Calculated properties

* Na3As-type Rb3As [P63/mmc]: PBE+D4 (remark: doubtful) density of states N(E) averaged over approximately E_F ± 0.2 eV 0.090 states/eV per atom
* orthorhombic Si4TaTi3 [Pmmm], -1.2% isotropic strain within the (100) plane: LDA density of states N(E) averaged over approximately E_F ± 0.2 eV 0.572 states/eV per atom, strain energy per atom 3.044 meV/atom, average in-plane stress (tensile positive) -2.679 GPa
* cubic Pt2SnZn [F-43m], under 16 GPa pressure: rev-vdW-DF2 density of states N(E) averaged over approximately E_F ± 0.2 eV 0.477 states/eV per atom, Fermi velocity averaged over the Fermi surface 7.141 10⁵ m/s
* BaCuHfO4 [I4mm]: PBEsol (remark: doubtful) density of states N(E) averaged over approximately E_F ± 0.2 eV 0.102 states/eV per atom